Within r2SCAN with HSE06 band edges, Sb3Hf on top of amorphous HfO2 (remark: a learned potential made the glass; doubtful) is found to have a hole barrier of 3.68 eV.
Within r2SCAN with HSE06 band edges, Ti3Ga on top of amorphous Al2O3 (remark: a learned potential made the glass; doubtful) is found to have a hole barrier of 4.628 eV.
Cu3Co on top of amorphous SiO2 was studied in r2SCAN with HSE06 band edges (remark: a learned potential made the glass; doubtful), where its hole barrier equals 5.098 eV.
Within r2SCAN with HSE06 band edges, Nb3Ru on top of amorphous ZrO2 (remark: a learned potential made the glass; doubtful) is found to have a hole barrier of 3.998 eV.